Computed values

When the reaction N-H* + BCl3 → N-BCl2* + HCl (first ligand exchange) on dimerized silicon (100)-(2×1) whose dimers each carry one hydrogen atom and one NH2 group, the latter always on the same side of the row (simulation cell of area 1.18 nm²) is calculated with r2SCAN+rVV10 (remark: its k-points omit Γ, so the gap may be too wide), the highest occupied level of the slab (before the step, relative to vacuum) is -4.53 eV, the lowest unoccupied level of the slab (before the step, relative to vacuum) is -3.02 eV, the highest occupied level of the slab (after the step, with any gaseous product gone, relative to vacuum) is -4.83 eV and the lowest unoccupied level of the slab (after the step, with any gaseous product gone, relative to vacuum) is -3.27 eV. When an O atom (bonded to 1 Ga and 3 Zn; 3.28 Å from the defect) at an O vacancy (charge 0; the missing O was bonded to 4 Zn; nearest metals Zn at 1.6 Å, Zn at 1.7 Å, Zn at 1.8 Å, Zn at 1.9 Å and Zn at 2.7 Å) in amorphous In-Ga-Zn oxide (In:Ga:Zn = 1:3:6) is calculated with LAK on r2SCAN geometries (remark: such values missed their lab check; a learned potential made the glass), the quadrupole coupling C_Q of ¹⁷O is -2.40 MHz. We ran DD-r2SCAN on the point defect Cr_Zr in m-zirconia (N↑ − N↓ equivalent to 1 μB at q = +1 and 2 μB at q = 0) and found that its mass-weighted displacement ΔQ between the charge states (+1/0) is 2.77 amu^½ Å and its largest displacement of an atom between the charge states (+1/0) is 0.24 Å. When gaseous WEtF5⁺ (doublet, cation of: ethylpentafluorotungsten) is calculated with ωB97X-D3(BJ), the W-C distance (center to ligand) is 2.544 Å, the shortest W-F distance (center to ligand) is 1.793 Å, the longest W-F distance (center to ligand) is 1.811 Å, the smallest C-W-F angle is 79 degrees, the largest C-W-F angle is 177 degrees and the smallest F-W-F angle is 88 degrees. We ran HSE06 on r2SCAN geometries on a Ga atom (bonded to 5 O; 3.79 Å from the defect) at an O vacancy (charge +2; the missing O was bonded to 3 Ga; nearest metals Ga at 2.2 Å, Ga at 2.4 Å, Ga at 2.7 Å, Ga at 3.4 Å and Ga at 3.5 Å) in amorphous Ga2O3 (remark: such values missed their lab check; a learned potential made the glass) and found that its quadrupole coupling C_Q of ⁷¹Ga is 18.9 MHz. When the gas-phase dissociative electron attachment e⁻ + MePO3H2 → CH2P(O)(OH)2 + H⁻ (parent molecule: methylphosphonic acid) is calculated with CCSD(T)//ωB97X-D3(BJ) (remark: not checked against measurements), the thermochemical threshold energy at 0 K is 3.69 eV. When wurtzite GaN co-doped with Zn (8.33% of cation sites) and Hf (8.33% of cation sites) (no applied stress, one quasirandom Ga40Zn4Hf4N48 supercell, single-domain homogeneous reversal by way of the h-BN-type structure) is calculated with LDA (remark: the same calculation in r2SCAN+rVV10 missed its lab check; real films switch at far lower fields), the intrinsic coercive field from the path's steepest slope (forward) is 31.2 MV/cm and the intrinsic coercive field from the path's steepest slope (backward) is 30.3 MV/cm. We ran RPBE on rescaled r2SCAN geometries on Ti on one Al site paired with S displaced from the center of a second, vacant Al site in aluminum (Al) (space group Fm-3m, No. 225) (supercell size: 108 sites) (remark: not checked against measurements; takes r2SCAN's k-mesh correction, which is too large for this functional; may include binding to the vacancy beside S; the interaction reaches far, so further shells and periodic images may matter; only an order of magnitude, with no vibrational entropy) and found that its log10 of the equilibrium pairing constant (the pairs' concentration over the product of the lone atoms', all per host atom, in dilute solution at 100 °C) is 3.3 and its log10 of the equilibrium pairing constant (the pairs' concentration over the product of the lone atoms', all per host atom, in dilute solution at 400 °C) is 2.3. When the gas-phase dissociative electron attachment e⁻ + Ir(acac)(chd) → Ir(chd) + acac⁻ (acac: acetylacetonato, chd: 1,3-cyclohexadiene) is calculated with B2GP-PLYP-D3(BJ)//ωB97X-D3(BJ) (remark: not checked against measurements), the thermochemical threshold energy at 0 K is 2.59 eV. We ran RPBE on H2O adsorbed on Ru(0001)-(2×2)-O with 0.25 ML O in hcp hollows (molecularly adsorbed at 0.99 per nm²) and found that its shortest bond from adsorbate O to surface Ru is 2.36 Å. When the aqueous reaction between the OH⁻ anion and Si(SiH3)(OH)2-H (a cluster analogue of silicon) that breaks the Si–H bond (microsolvated by 3 extra waters, 1 mol/L etchant, associative route) is calculated with ωB97M-V/SMD//B3LYP-D4 (remark: this method missed its lab check), the Gibbs energy barrier at 25 °C (largest rise from the reactants or any minimum reached first) is 42.2 kJ/mol, the log10 of the Eyring rate per bond in s⁻¹ (25 °C, 1 mol/L of etchant) is 5.4 and the log10 of the second-order Eyring rate constant per bond in L mol⁻¹ s⁻¹ (25 °C, dilute limit) is 7.1. We ran transition-state theory on rev-vdW-DF2//r2SCAN+rVV10 on the reaction GeH4 → GeH3* + H* (with the H going to the surface's O, opening one of the surface's Si-O bonds) on methylated amorphous SiO2 with 2.8 × 10¹⁴ Si-CH3/cm² and 1.4 × 10¹⁴ OH/cm² (SiOCH model) (1.45 nm² slab cell, gas phase at 10 Pa) (remark: this method missed its lab check on sticking probabilities; a lower path may exist; one patch of a glass that a learned potential made; the slab may have a lower form; with estimated vibrations) and found that its log10 of the net rate per site in s⁻¹, ignoring competing reactions (150 °C) is -27.6, its log10 of the net rate per site in s⁻¹, ignoring competing reactions (250 °C) is -22.0, its log10 of the net rate per site in s⁻¹, ignoring competing reactions (350 °C) is -18.2 and its log10 of the net rate per site in s⁻¹, ignoring competing reactions (450 °C) is -15.5. We ran RPBE on rocksalt titanium nitride (remark: not checked against measurements) and found that its squared Drude plasma energy is 56.9 eV². When the reaction PtF6(g) + 5/4 Si2H6(g) → PtSi(s) + 3/2 SiF4(g) + 15/4 H2(g) is calculated with optB88-vdW//rev-vdW-DF2 (remark: this method missed its lab check, putting depositions too far uphill), the electronic reaction energy is -17.82 eV, the reaction free energy with each gas at 1 bar (200 °C) is -19.29 eV, the reaction free energy with each gas at 1 bar (300 °C) is -19.57 eV and the reaction free energy with each gas at 1 bar (400 °C) is -19.86 eV. When Y/Nb-substituted CaTiO3 in the perovskite structure (1 Ti-site Y and 1 Ti-site Nb per 8 f.u.) (stress-free P1 cell, most stable ordering found, pseudocubic frame with a ≤ b ≤ c) is calculated with r2SCAN+rVV10 (remark: this method missed its lab check; the cell is polar, so this may be a frozen ferroelectric's response), the soft-mode frequency along a is 56 cm-1, the soft-mode frequency along b is 64 cm-1, the soft-mode frequency along c is 85 cm-1, the soft-mode share of the ionic permittivity along a is 0.42, the soft-mode share of the ionic permittivity along b is 0.53 and the soft-mode share of the ionic permittivity along c is 0.18. We ran r²SCAN on wz-GaN with a cation-site Dy concentration of 8.33% (relaxed lattice parameters and positions (zero stress), one Ga44Dy4N48 SQS, no configurational averaging) (remark: the same calculation in r2SCAN+rVV10 missed its lab check) and found that its optical permittivity perpendicular to c is 5.60 and its optical permittivity along c is 5.74. When the gas-phase dissociation GaMe2(NSi2H6) → GaMe2 + NSi2H6 is calculated with B2GP-PLYP-D3(BJ)//ωB97X-D3(BJ) (remark: not checked against measurements), the bond dissociation energy at 0 K is 4.43 eV. When Ta(N(CH3)2)2N adsorbed on N-terminated ε-TaN(10-11) is calculated with rev-vdW-DF2, the net Bader charge on the adsorbate is -0.73 e, the work function change on adsorption (one adsorbate per 1.12 nm²) is -0.67 eV and the highest harmonic wavenumber of the adsorbate is 3022 cm-1. We ran ωB97M-V//ωB97X-D3(BJ) on the gas-phase reaction Mo(CO)5(OH2)⁻ (weakly bound complex) → Mo(CO)4(OH2)⁻ + CO (remark: not checked against measurements) and found that its dissociation energy at 0 K is 1.63 eV. When an O vacancy near the interface of SiO2 on the polar faces of GaN (4.4 Å deep in a-SiO2 on Ga-face GaN (0001), interface 1, 2 Si neighbours) is calculated with HISS (remark: one site in one model; a metastable level in HSE06; a nearby site is lower; a lower state of another sort isn't counted; the same calculation in HSE06 missed its lab check), the transition level above valence band of GaN (+1/0) is 1.81 eV. We ran B2GP-PLYP-D3(BJ)//ωB97X-D3(BJ) on the gas-phase dissociative electron attachment e⁻ + BuPO3H2 → CH3CHCH2CH2P(O)(OH)2 + H⁻ (parent molecule: butylphosphonic acid) (remark: not checked against measurements) and found that its thermochemical threshold energy at 0 K is 3.59 eV. When the gas-phase dissociative ionization e⁻ + CF2=CH → CF2⁺ + CH + 2 e⁻ (parent molecule: 2,2-difluorovinyl radical) is calculated with B2GP-PLYP-D3(BJ)//ωB97X-D3(BJ) (remark: not checked against measurements), the thermochemical threshold energy at 0 K is 16.18 eV. We ran r2SCAN+rVV10 on the reaction Ga* + 3 F* + 3 Al(CH3)3(g) → Ga vacancy + Ga(CH3)3(g) + 3 AlF(CH3)2(g) at a top Ga atom (originally bonded to 5 F) on GaF3(01-12), fivefold site (cell area 2.01 nm²) (remark: this method missed its lab check on which materials etch) and found that its overall reaction energy per atom removed is 1.28 eV. When an O atom (neighbours Ga at 1.94 Å (which has 5 O), Zn at 2.01 Å (4 O), In at 2.06 Å (4 O); 2.79 Å from the defect) at an O vacancy (charge 0; the missing O was bonded to 1 Ga and 2 Zn; nearest metals Ga at 1.4 Å, Zn at 1.8 Å, Zn at 1.9 Å, Ga at 2.9 Å and Ga at 3.0 Å) in melt-quenched amorphous InGaZnO4 (quench rate 3 K/ps) (broadened by 1 eV, energy scale aligned to the experimental peak of ZnO) is calculated with r2SCAN with a full core hole (remark: not checked against measurements; a learned potential made the glass), the peak cross-section of the O K-edge absorption (1st of 3 peaks) is 0.79 Mb, the peak cross-section of the O K-edge absorption (2nd of 3 peaks) is 0.91 Mb and the peak cross-section of the O K-edge absorption (3rd of 3 peaks) is 0.45 Mb. When the etch reaction ZrF4(s) + 3 Hacac(g) → ZrF(acac)3(g) + 3 HF(g) of bulk ZrF4 (space group C2/c) is calculated with HSE06-D3(BJ)//r2SCAN+rVV10 (remark: only r2SCAN+rVV10 has a lab check's verdict), the overall reaction energy per atom removed is 2.15 eV. We ran HSE06 on the point defect Ge_Hf in zircon-type hafnium silicate (most favourable atomic arrangement for each defect charge) (remark: not checked against measurements) and found that its relaxation volume (charge -2, Fermi level at the valence band top) is 11.7 Å³, its relaxation volume (charge -2, Fermi level at the conduction band bottom) is 3.8 Å³, its slope of the formation energy with tensile biaxial strain in the (001) plane (charge -2, Fermi level at the valence band top) is -202 meV/% and its slope of the formation energy with tensile strain under uniaxial stress along [100] (charge -2, Fermi level at the valence band top) is -96 meV/%. When the gas-phase oxygen transfer Ru(dmbd)(CO)2 + N2O → RuO(dmbd)(CO)2 + N2 (dmbd: 2,3-dimethylbutadiene) is calculated with transition-state theory with Eckart tunneling on PW6B95-D3(BJ)//ωB97X-D3(BJ) (remark: the same calculation in ωB97M-V missed its lab check on rates; spin-contaminated; part of the path wasn't followed, so the barrier may be higher), the log10 of the rate constant in cm³ molecule⁻¹ s⁻¹ (100 °C, high-pressure limit) is -27.3, the log10 of the rate constant in cm³ molecule⁻¹ s⁻¹ (200 °C, high-pressure limit) is -24.5, the log10 of the rate constant in cm³ molecule⁻¹ s⁻¹ (300 °C, high-pressure limit) is -22.6 and the log10 of the rate constant in cm³ molecule⁻¹ s⁻¹ (400 °C, high-pressure limit) is -21.2. When a surface Mo atom (bonded to O and 10 Mo, and to O and C of the adsorbate; 1.1 Å below the adsorbate-free surface's top heavy atom; one of 2 alike) beside intact adsorbed tricarbonyl(2,3-dimethylbutadiene)ruthenium on 0.5 ML O(3-fold hollow)/Mo(110)-(2×1) (surface coverage 0.89 nm⁻²) is calculated with RPBE ΔSCF on r2SCAN+rVV10 geometries (remark: its lab check passed, but had no case like this; at best metastable, as a reacted form is lower), the core-level Mo 3d5/2 binding energy (from the Fermi level, calibrated to one measured line) is 228.10 eV and the core-level Mo 3d5/2 binding-energy shift (relative to the substrate's own line) is 0.20 eV. When the reaction O-H* + SiMe2(NMe2)2 → O-SiMe2(NMe2)* + HNMe2 (SiMe2(NMe2)2 = bis(dimethylamino)dimethylsilane) on amorphous Al2O3 with 7.2 OH/nm² (1.11 nm² slab cell, gas phase at 10 Pa) is calculated with transition-state theory on r2SCAN+rVV10 (remark: this method missed its lab check on sticking probabilities; a higher saddle may lie on the way; one patch of a glass that a learned potential made; the slab has a lower form), the log10 of the net rate per site in s⁻¹, ignoring competing reactions (150 °C) is 0.9, the log10 of the net rate per site in s⁻¹, ignoring competing reactions (250 °C) is -0.3, the log10 of the net rate per site in s⁻¹, ignoring competing reactions (350 °C) is -1.1 and the log10 of the net rate per site in s⁻¹, ignoring competing reactions (450 °C) is -1.6. When the point defect C_S in hexagonal cadmium sulfide is calculated with HSE06 (remark: a charge may not be stable; a further charge may be stable), the lowest stable charge is -2 e. We ran PBEsol on r2SCAN+rVV10 geometries on a t-Hf0.5Zr0.5O2 (101) slab in vacuum (P42/nmc, 5 cation layers) (2 H2O adsorbed on each side of the slab per 45 Å² cell, Hf and Zr on alternating planes, indexed to a 3.6 × 3.6 × 5.2 Å bulk cell) (remark: the same calculation in r2SCAN+rVV10 missed its lab check; it may have no barrier to the lower form; only metastable) and found that its surface energy (mean of both faces, relative to the crystal and free H2O at 0 K) is 0.26 J/m2 and its energy change from the bare film (per H2O taken up, negative if favorable) is -1.341 eV. When CCN* → CN* + C* on the Al-terminated θ-CuAl2 (001) surface is calculated with harmonic transition-state theory on r2SCAN+rVV10//rev-vdW-DF2 (remark: the same calculation in rev-vdW-DF2 missed its lab check on barriers; the surface itself rearranges), the log10 of the forward rate constant in s⁻¹ (200 °C) is -8.1, the log10 of the forward rate constant in s⁻¹ (300 °C) is -4.4 and the log10 of the forward rate constant in s⁻¹ (400 °C) is -1.7.